Calculated properties

RPBE-D3(0) on r2SCAN+rVV10 geometries gives one F guest atom on free-standing monolayer 1H-MoS2 in which one S of the top face is swapped for O (remark: r2SCAN+rVV10 missed the one such barrier measured; partly strain, at r2SCAN+rVV10's lattice constant) an energy at the highest point of the path through the sheet, relative to an adatom on the pristine sheet of 3.45 eV.